Simulation summary

Q: What does r2SCAN give for an O atom (bonded to 3 In and 1 Ga; 3.55 Å from the defect) at interstitial H (charge -1; as a hydroxyl; nearest metals In at 2.6 Å, Zn at 2.6 Å, In at 2.7 Å, Ga at 2.8 Å and Ga at 3.0 Å) in a-In–Ga–Zn–O with cation ratio In:Ga:Zn = 3:2:1 (remark: not checked against measurements; a learned potential made the glass; it may ionize in a larger cell; metals trap two of the electrons, and in HSE06 such forms are almost never as stable as charge +1; without the cell's charged background, about 0.2 eV higher per unit of positive charge; with the core hole its sign may differ)?
A: The initial-state oxygen 1s core-electron binding energy minus its mean value in the film without defects is 0.21 eV and the initial-state O 1s core-level binding energy shift relative to the same atom in the defect-free structure is 0.03 eV.

Task: estimate the r2SCAN result for an O atom (bonded to 1 Ga and 2 Zn; 2.66 Å from the defect) at an O vacancy holding one H (charge -1; as H on metal; the missing O was bonded to 1 In, 1 Ga and 1 Zn; nearest metals Zn at 1.7 Å, In at 1.9 Å, Ga at 2.3 Å, Ga at 2.6 Å and Ga at 3.1 Å) in non-crystalline InGaZnO₄ (remark: not checked against measurements; a learned potential made the glass; it may ionize in a larger cell; metals trap two of the electrons, and in HSE06 such forms are almost never as stable as charge +1; without the cell's charged background, about 0.2 eV higher per unit of positive charge; with the core hole its sign may differ).
Answer: initial-state oxygen 1s core-electron binding energy minus its mean value in the film without defects -0.19 eV and initial-state O 1s core-level binding energy shift relative to the same atom in the defect-free structure 0.01 eV

Task: estimate the r2SCAN result for an O atom (bonded to 2 In and 2 Zn; 2.81 Å from the defect) at interstitial H (charge -1; as H on metal; nearest metals Zn at 1.7 Å, Ga at 1.8 Å, In at 2.6 Å, Ga at 3.0 Å and Zn at 3.0 Å) in a-In–Ga–Zn–O with cation ratio In:Ga:Zn = 2:1:3 (remark: not checked against measurements; a learned potential made the glass; usually not the lowest form at this charge; without the cell's charged background, about 0.2 eV higher per unit of positive charge; with the core hole its sign may differ).
Answer: initial-state oxygen 1s core-electron binding energy minus its mean value in the film without defects 0.03 eV and initial-state O 1s core-level binding energy shift relative to the same atom in the defect-free structure -0.13 eV

Q: What does r2SCAN give for an O atom (bonded to 2 In and 2 Zn; 3.69 Å from the defect) at interstitial H (charge +1; as a hydroxyl; nearest metals Zn at 2.4 Å, Zn at 2.5 Å, In at 2.6 Å, In at 2.7 Å and In at 2.7 Å) in amorphous indium zinc oxide with an atomic In:Zn ratio of 1:3 (remark: not checked against measurements; a learned potential made the glass; without the cell's charged background, about 0.2 eV higher per unit of positive charge; with the core hole its sign may differ)?
A: The initial-state oxygen 1s core-electron binding energy minus its mean value in the film without defects is -0.01 eV and the initial-state O 1s core-level binding energy shift relative to the same atom in the defect-free structure is 0.24 eV.

Task: estimate the r2SCAN result for an O atom (bonded to 2 Ga and 1 Zn; 2.78 Å from the defect) at an O vacancy (charge +2; the missing O was bonded to 3 Ga; nearest metals Ga at 2.4 Å, Ga at 2.7 Å, Ga at 2.9 Å, Ga at 3.3 Å and Ga at 3.5 Å) in a-In–Ga–Zn–O with cation ratio In:Ga:Zn = 1:4:1 (remark: not checked against measurements; a learned potential made the glass; without the cell's charged background, about 0.2 eV higher per unit of positive charge; with the core hole its sign may differ).
Answer: initial-state oxygen 1s core-electron binding energy minus its mean value in the film without defects -0.38 eV and initial-state O 1s core-level binding energy shift relative to the same atom in the defect-free structure 0.16 eV

Q: What does r2SCAN give for an O atom (bonded to 3 Ga; 2.78 Å from the defect) at interstitial H (charge -1; as H on metal; nearest metals Ga at 1.6 Å, Ga at 2.7 Å, Zn at 2.8 Å, Zn at 3.0 Å and Ga at 3.0 Å) in amorphous gallium zinc oxide with an atomic Ga:Zn ratio of 2:1 (remark: not checked against measurements; a learned potential made the glass; usually not the lowest form at this charge; includes a lasting rearrangement of the glass; without the cell's charged background, about 0.2 eV higher per unit of positive charge; with the core hole its sign may differ)?
A: The initial-state oxygen 1s core-electron binding energy minus its mean value in the film without defects is -0.17 eV and the initial-state O 1s core-level binding energy shift relative to the same atom in the defect-free structure is -0.18 eV.

Task: estimate the r2SCAN result for an O atom (bonded to 3 Ga; 3.06 Å from the defect) at an O vacancy holding one H (charge +1; as H on metal; the missing O was bonded to 2 Ga and 1 Zn; nearest metals Ga at 1.7 Å, Zn at 2.0 Å, Ga at 2.5 Å, Ga at 2.8 Å and Ga at 3.2 Å) in amorphous gallium zinc oxide with an atomic Ga:Zn ratio of 5:1 (remark: not checked against measurements; a learned potential made the glass; without the cell's charged background, about 0.2 eV higher per unit of positive charge; with the core hole its sign may differ).
Answer: initial-state oxygen 1s core-electron binding energy minus its mean value in the film without defects 0.03 eV and initial-state O 1s core-level binding energy shift relative to the same atom in the defect-free structure 0.11 eV

Task: estimate the r2SCAN result for an O atom (bonded to 1 In, 1 Ga and 2 Zn; 3.85 Å from the defect) at interstitial H (charge -1; as a hydroxyl; nearest metals Zn at 2.3 Å, Zn at 2.5 Å, Ga at 2.6 Å, Ga at 2.6 Å and Zn at 2.7 Å) in amorphous In-Ga-Zn oxide (In:Ga:Zn = 1:3:6) (remark: not checked against measurements; a learned potential made the glass; it may ionize in a larger cell; metals trap two of the electrons, and in HSE06 such forms are almost never as stable as charge +1; without the cell's charged background, about 0.2 eV higher per unit of positive charge; with the core hole its sign may differ).
Answer: initial-state oxygen 1s core-electron binding energy minus its mean value in the film without defects 0.56 eV and initial-state O 1s core-level binding energy shift relative to the same atom in the defect-free structure -0.13 eV